When monoclinic Ba16HfTi7Se32 (#8) is calculated with HSEsol, the formation energy is -1.91 eV per atom.
When the (111) surface of Na3InS3 (C2/c) is calculated with DFT (r2SCAN), the surface energy σ is 0.33 J/m^2.